* amorphous InGaZnO4 with a surface OH density of 6.9 nm⁻², band of the Ga-O stretch of OH bonded to Ga and Ti (one mode per cell) at the reacting site after the step O-H* + TiCl4 → O-TiCl3* + HCl, 1.2 nm² per periodic cell: r2SCAN+rVV10 (remark: one small patch, and a learned potential made the glass; the product may have lower forms) average interatomic distance in the bonds that stretch 1.945 angstrom, longitudinal interatomic force constant (Cartesian IFC) of the bond 7.4 eV/Å², band composition (share of the assigned motion) 70 %
* zinc-blende Si0.5Ge0.5, Ta replacing Si, ordered alloy, defect charge -1, spin quantum number 1, close to Td: DD-PBE0 on HSE06 geometries N↑ − N↓ summed over all Ge atoms 0.42 electrons, N↑ − N↓ summed over all Si atoms 0.32 electrons, N↑ − N↓ summed over all Ta atoms 1.26 electrons
* α-GaN, Fe replacing Ga complexed with Zn replacing Ga, charge -1, spin 5/2, about Cs symmetry, nucleus: Ga with 4 N at 1.94 to 1.95 Å, 3.19 Å from the atom with the most spin, mean of 2 alike, the lower in isotropic coupling's size of 2 such: HSE06 (remark: the isotropic part lacks core polarization) gallium-69 contact hyperfine constant 5.90 MHz, ⁶⁹Ga anisotropic hyperfine parameter b (A∥ = a + 2b) 0.84 MHz
* SnO2(110) (rutile, initially clean) + 1.6 HBr(ads) per nm², removal of one surface atom as H2O(g), 1.29 nm² slab cell: r2SCAN+rVV10 (remark: not checked against measurements; an upper bound; sensitive to the slab's thickness) lowest removal energy found among the sites, with any ligands supplied by the surface 4.94 eV
* antipolar o-HfO2 (Pbca) with 6.25% of cation sites occupied by Al and 3.12% by W, zero pressure, one Hf29Al2WO64 SQS: GGA-PBEsol (remark: not checked against measurements) pseudocubic lattice parameter, shortest axis 4.963 angstrom, intermediate pseudocubic lattice parameter 5.028 angstrom, longest pseudocubic lattice constant 5.190 angstrom
* gaseous Pt(OAc), name: (acetato)platinum: binary-encounter-Bethe (BEB) theory on G0W0 levels//ωB97X-D3(BJ) (remark: not checked against measurements) maximum total ionisation cross section by electron impact 16.1 Å², electron energy E_max at peak ionization cross section 78 eV
* non-crystalline In-Ga oxide of metal composition In:Ga = 3:1, In atom (bonded to 5 O at 2.09 to 2.17 Å), defect-free quenched configuration #7: r²SCAN (remark: such values missed their lab check, which had only other elements; a learned potential made the glass) ¹¹⁵In quadrupolar coupling constant C_Q 186 MHz, asymmetry parameter of the nuclear quadrupole interaction 0.55
* interstitial O in a stack of amorphous HfO2 and amorphous SiO2 between TiN(001) electrodes with 1.7 more O per nm², 9.4 Å from the electrode's outer plane at interface 1 (with the amorphous HfO2) and 2.8 Å from the boundary between the oxides, in the amorphous HfO2, 8.6×10¹³ per cm²: HSE06 (remark: one site in one model; includes another atom's leaving its site) change in the electrode's Bader electron count caused by the defect -0.96, shortest interatomic distance from the O atom to a bonded neighbor, Hf 2.060 angstrom, Bader charge on O -1.39 e
* a Si dangling bond (backed by two Si and one O) with added O near the interface of HfO2 on Si(001), 0.6 Å into the Si from interface 2, the lower (001) face of Si against HfO2: HSE06 (remark: one site in one model; the site was built around H, so may be tight; a lower structure may be missing; the passivant also bonds to other atoms; not checked against measurements) Eb(O) at constant q = -1 (vs. free O atom, Eb > 0 means bound) 7.47 eV, BE relative to gas-phase atomic O (EF − EV = 0 in Si, positive = favorable binding) 6.15 eV, energy gained on binding a free oxygen atom when the Fermi level lies at silicon mid-gap 7.03 eV, binding energy relative to an isolated O atom with the Fermi level at the Si conduction band minimum (positive = bound) 7.47 eV
* amorphous 1:3:2 indium-gallium-zinc oxide, O atom (bonded to 1 In, 2 Ga and 1 Zn; 3.05 Å from the defect) at an O vacancy (charge 0; the missing O was bonded to 1 In and 2 Zn; nearest metals Zn at 1.8 Å, In at 1.8 Å, Zn at 1.8 Å, In at 3.4 Å and In at 3.4 Å): HSE06 on r2SCAN geometries (remark: such values missed their lab check; a learned potential made the glass) electric quadrupole coupling constant C_Q of the O-17 nucleus -1.14 MHz
* amorphous 1:2:1 indium-gallium-zinc oxide, O atom (bonded to 1 In and 2 Ga; 3.58 Å from the defect) at interstitial H (charge +1; as a hydroxyl; nearest metals Ga at 2.4 Å, Ga at 2.5 Å, In at 2.6 Å, Ga at 2.7 Å and In at 3.0 Å): r²SCAN (remark: not checked against measurements; a learned potential made the glass; without the cell's charged background, about 0.2 eV higher per unit of positive charge; with the core hole its sign may differ) O 1s binding energy shift without final-state effects, relative to the O average in the defect-free film 0.50 eV, initial-state contribution to the O 1s binding energy shift, referenced to the same atom with no defect present 0.16 eV
* alpha-quartz SiO2 (space group P3_221), Al replacing Si complexed with As replacing Si, N↑ − N↓ equivalent to 0 μB at q = 0 and 1 μB at q = -1: HSE06 (remark: one charge is never the lowest (negative U); such barriers missed their lab check, and real ones can be far lower) classical electron-capture energy barrier from the crossing of the configuration-coordinate curves, initial charge 0 0.01 eV, Eb (Marcus), electron capture, q = 0 0.02 eV, classical barrier for hole capture at charge state -1 (configuration-coordinate diagram) 1.54 eV, activation barrier for capture of a hole at charge -1, Marcus model 0.88 eV
* amorphous Na2Si2O5 network, reaction Na-O + NH3 → Na-NH2 + H-O of one molecule with one Na-O bond, at one 2.2 Å bond picked for a low transition state and for a low product, with the attacked Na bonded to 3 O, and the leaving O to 1 Si and 2 Na at angles of 87° and 145° to the bond, before the molecule comes: r2SCAN+rVV10 (remark: a learned potential made the glass) Bader charge on the attacked Na atom 0.89 e, leaving O Bader charge -1.62 e
* β-Si3N4, P replacing N, P at the 6h N site, relaxed off-centre, charge -2, free-carrier scattering excluded, defect density 1×10²⁰ cm⁻³, T = 300 K, RTA solution of the BTE: HSE06 (partly with r2SCAN force constants) + T-matrix and Boltzmann transport (remark: the same calculation in r2SCAN missed its lab check on dopants that give free carriers; the defect's scattering is probably a little low; this method makes the pure crystal's conductivity far too high) frequency up to which the spectral thermal conductivity integrates to 50% of κ_lat 2.7 THz, phonon mean-free-path threshold below which 50% of heat conduction occurs 510 nm
* non-crystalline Ga-Zn oxide of metal composition Ga:Zn = 2:1, Ga atom (neighbours O at 1.81, 1.82, 1.82 and 1.85 Å; nearest metal Zn at 3.14 Å), defect-free quenched configuration #5: r²SCAN (remark: not checked against measurements; a learned potential made the glass) Ga 1s binding energy shift without final-state effects, relative to the Ga average in the defect-free film -0.30 eV
* c-Si, In substitutional complexed with a Pt substitutional, charge 0, spin 1/2, about Cs symmetry, nucleus: Si with 1 Pt at 2.34 Å and 3 Si at 2.34 to 2.35 Å, with the most spin: HSE06 (remark: the isotropic part lacks core polarization) ²⁹Si isotropic hf coupling (Axx + Ayy + Azz)/3 -70.9 MHz, A_dip(²⁹Si) (A∥ = A_iso + 2A_dip) -26.2 MHz
* a-HfO2 (6.7 OH/nm²), intact adsorbed SiCl2, surface coverage 0.84 nm⁻²: r2SCAN on r2SCAN+rVV10 geometries (remark: one small patch, and a learned potential made the glass; a bond of the surface opens) ΔE_vac (adsorbate-covered minus adsorbate-free surface) 1.16 eV
* a single P adatom on Nb(110): r2SCAN+rVV10 nearest-neighbour distance to Nb at the preferred adsorption site 2.41 angstrom, adatom height at the lowest-energy site, relative to the outermost atom of the clean surface 1.63 angstrom, net Bader charge at the lowest-energy adsorption site -1.12 e, adatom local spin magnetic moment, magnitude, by Hirshfeld analysis at the energetically most favourable site 0.00 μB
* zircon (ZrSiO4), N replacing O complexed with Y replacing Zr, charge 0, spin 1, about Cs symmetry, nucleus: N with 1 Si at 1.78 Å, 1 Zr at 2.26 Å and 1 Y at 2.69 Å, part of the defect and with the most spin: HSE06 p-projected spin magnetization within the atom's PAW sphere 1.109 electrons
* a shorted capacitor of tetragonal (P4mm) BaTiO3 (001) on SrO-ended SrRuO3(001) and under SrO-ended SrMoO3(001), 17 cation planes thick, ending in TiO2, cubic perovskite SrRuO3 and cubic perovskite SrMoO3 strained to fit the film, abrupt single-domain model, polarized away from the top interface: LDA on r2SCAN+rVV10 geometries (remark: the same calculation in HSE06 missed its lab check; sensitive to the k-mesh; sensitive to spin; a band edge is near the Fermi level in r2SCAN+rVV10, so carriers may spill into the film) n-type Schottky barrier with polarisation pointing away from the interface 0.23 eV, conduction-band offset from the electrode Fermi level (P toward the interface) -0.04 eV, Schottky barrier for holes ΦBp (P away from the contact) 1.54 eV, Φp (P pointing toward the interface) 1.81 eV
* the reaction AlH(CH3)2* → Al(CH3)2* + H* on Al-terminated θ-CuAl2(001) precovered with 6.8 I per nm², 1.46 nm² cell: harmonic transition-state theory on optB88-vdW//rev-vdW-DF2 (remark: the same calculation in rev-vdW-DF2 missed its lab check on clean surfaces' barriers; the surface itself rearranges; the layer rearranges into a higher form than its reference, and a lower one may exist; any barrier to entering the layer is left out) log10 of the unblocked reaction probability per gas-surface encounter at 300 °C (no blocking by the layer) -1.7
* a single Cr adatom on monolayer 1T-HfS2: transition-state theory on r2SCAN+rVV10 (remark: this method missed its lab check on barriers; may depend on the cell and k-mesh) surface-diffusion hop rate per path, lowest-barrier direction, 25 °C 2100 s⁻¹, surface-diffusion hop rate per path, lowest-barrier direction, 100 °C 160000 s⁻¹, surface-diffusion hop rate per path, lowest-barrier direction, 250 °C 2.2e+07 s⁻¹, surface-diffusion hop rate per path, lowest-barrier direction, 400 °C 3.4e+08 s⁻¹
* Hf0.5Zr0.5O2 with the monoclinic P21/c structure, N incorporated on 3.12% of anion sites, O-site vacancies (1.56%) providing charge compensation, epitaxially strained to the (111) plane of the polar phase at +2% biaxial strain, in its own lowest-energy orientation, single Hf16Zr16O61N2 SQS: LDA (remark: not checked against measurements) energy referenced to the polar Pca21 film -19.2 meV per formula unit
* non-crystalline In-Zn oxide of metal composition In:Zn = 1:3, Zn atom (neighbours O at 1.87, 1.87 and 1.90 Å; nearest metal Zn at 2.74 Å; 3.6 Å from the defect) at interstitial H (charge +1; as a hydroxyl; nearest metals Zn at 2.4 Å, Zn at 2.5 Å, In at 2.6 Å, In at 2.9 Å and Zn at 2.9 Å): HSE06 on r2SCAN geometries (remark: such values missed their lab check; a learned potential made the glass; includes a lasting rearrangement of the glass) zinc-67 quadrupolar coupling C_Q 57.4 MHz, asymmetry parameter of the nuclear quadrupole interaction 0.21